{"formula": "CdCr6Ge", "sg": "Pm-3", "case": "-0.8% biaxial strain in the (001) plane", "xc": "DFT (PBEsol)", "electronic density of states near the Fermi level (within about 0.2 eV) [states/eV per atom]": 0.688, "strain energy [meV/atom]": 2.246, "average in-plane stress (σxx + σyy)/2 (tensile > 0) [GPa]": -3.523}